Simulation summary

Cu4Al2InBS8 (C2) by SCAN -> effective mass of electrons 0.25 m₀
TiMg₆O₈ (Fm3̄m), uniaxial [001] strain of +1% by hybrid DFT (HSE06) -> mass density 3.558 g/cm3, mean nearest-neighbour (NN) spacing 2.029 Å, distance from magnesium to the closest atom in its first coordination shell 2.100 Å, maximum first-shell Mg–neighbour separation r_max 2.133 Å, average transverse strain -0.260 %
CrSrF₄ (I4/mcm), AFM, alternating (101) planes by PBEsol+U (remark: doubtful: it includes the strain energy of another functional's geometry) -> ΔE vs. ferromagnetic start 0.04 meV per Cr atom
BaZrN2 (R-3m) by hybrid DFT (HSE06) -> formation energy per atom -1.2 eV/atom
TaC₂ (P6/mmm) by PET-MAD-S 1.6 (machine-learned potential) (remark: doubtful: it relaxed to a cell whose proportions differ from the given one's by over 8%) -> average volume per atom 9 Å³ per atom
IrNbSr₂O₆ (Fm3̄m) by DFT (r2SCAN) (remark: without LO-TO splitting) -> maximum zone-center phonon frequency (no LO-TO splitting) 848 cm^-1
Bi₂Sr₄S (I4/mmm) by hybrid DFT (HSE06) -> formation energy per atom -1.3 eV/atom
MoPdO₄ (P2/c) by PET-OMat-S (machine-learned potential) -> frequency of the lowest Γ-point optical mode (negative values denote imaginary frequencies) 95.63 cm^-1
CoUP₂ (I4/mmm) by PET-OMat-S (machine-learned potential) -> formation energy per atom -0.8 eV/atom
Al₂MgTe₄ (Ama2) by DFT (PBEsol) -> Voigt–Reuss–Hill shear modulus 14.42 GPa, Hill Young's modulus E_H 37.01 GPa, ν_H 0.283, polycrystalline longitudinal sound velocity 3.300 km/s, shear sound speed (polycrystalline) 1.814 km/s
MgSr₂H₆ (P3̄m1) by mBEEF -> average volume per atom 13 Å³ per atom
CaCd₃O₄ (Cmmm) by MACE-MPA-0 (machine-learned potential) -> average volume per atom 14 Å³ per atom
HgZn3S4 (P3m1) by TASK -> hole effective mass m_h* harmonically averaged over directions 0.620 m₀
AlS₂ (P1̄), keeping the GaS₂ lattice by HSE06+D3 -> calculated minimum direct band gap 2.578 eV, Voigt–Reuss–Hill shear modulus 12.75 GPa, Hill Young's modulus E_H 30.95 GPa, ν_H 0.214
CoPt6Ni (P4/mmm) by DFT (PBEsol) -> formation energy per atom -0.1 eV/atom
Ir₃Te₂ (R32), keeping the Pt₃Te₂ lattice by HSEsol -> calculated E_gap 0.0 eV
Hf₃BN₂ (Immm) by vdW-DF-cx -> mean density of states in a window of roughly ±0.2 eV centred on E_F 0.234 states/eV per atom
TiPd (P4/nmm) by DFT (PBEsol) -> K_0 159 GPa
AuFe₄Tb (F4̄3m) by PBEsol+DMFT -> maximum long-time d-shell magnetic moment in the paramagnetic phase 1.796 Bohr magnetons, maximum short-time (τ = 0) d-shell moment 2.353 Bohr magnetons, quasiparticle mass enhancement 4.278
Co₃Ir₂ (I4/mmm) by PBEsol+DMFT -> maximum long-time d-shell magnetic moment in the paramagnetic phase 1.110 Bohr magnetons, maximum short-time (τ = 0) d-shell moment 1.703 Bohr magnetons, quasiparticle mass enhancement 2.381
MoRuNb₂ (P4/mmm) by PBEsol+DMFT -> calculated E_gap 0.0 eV
Li2HgGeS2Se2 (Fmm2), -2% biaxial strain in the (001) plane by hybrid DFT (HSE06) (remark: doubtful) -> hole effective mass m_h* harmonically averaged over directions 0.944 m₀
Ag₃AuZn (Cm), ordering with Cm symmetry, 56% of pairs unlike by PET-MAD-S 1.6 (machine-learned potential) -> energy relative to the Cm ordering with 100% unlike pairs 11.12 meV per atom
ZrPt2Se3Te3 (P3m1) by rVV10 -> K_0 46 GPa